{"formula": "Ba7 F12 I2", "sg": "I4/mmm", "xc": "DFT-r2SCAN", "electronic dielectric permittivity εel (r2SCAN meta-GGA)": 2.65}
{"formula": "Al2 In1 Sb3", "sg": "P6_3mc", "xc": "DFT-r2SCAN", "electronic dielectric permittivity εel (r2SCAN meta-GGA)": 11.11}
{"formula": "Cu1 P5 Si1 Zn1", "sg": "I-4", "xc": "DFT-r2SCAN", "electronic dielectric permittivity εel (r2SCAN meta-GGA)": 12.98}
{"formula": "Se2 Sr3 Te1", "sg": "P-3m1", "xc": "DFT-r2SCAN", "electronic dielectric permittivity εel (r2SCAN meta-GGA)": 4.99}